Calculated properties

- Pb3CdSe4 (C2/m): DFT (PBEsol) energy of formation -0.5 eV per atom
- TaHfN (Cmmm): r2SCAN+SOC energy of formation -1.1 eV per atom